Simulation summary

formula  space group  case  method  calculated band gap [eV]
(100) NiCo3SiGe surface  Pmn2_1  3.7 Å film  HSE06 hybrid DFT  0.00
Sc3AsS2  C2/m  -  HSE03  0.00
(101) GaInTe2 surface  I4/mcm  5.2 Å film  MGGAC  0.75
Sc3IrGa2Al3  P-62m  -  HSE06 hybrid DFT  0.00